crystal & space group & case & method & remark & result \\
\hline
HfTi4C5 & C2/m & neutral Ti vacancy (site 2 of 2), 30-atom cell, from the pure elements & rev-vdW-DF2 & doubtful: it includes the strain energy of another functional's geometry & formation energy E$_f$ 8.98 eV \\
Sc$_3$Rh$_4$Zn & R$\bar{3}$m, No. 166 & (10$\bar{1}$0) slab, 5.1 Å thick layer & DFT-r2SCAN & - & vacuum work function 3.66 eV \\